With r2SCAN+D3(BJ), we obtain for cadmium cyanamide in R-3m (+1.2% shear strain between [11-20] and [1-100]) (remark: without LO-TO splitting) a highest-frequency Γ mode without LO–TO splitting of 2053 1/cm.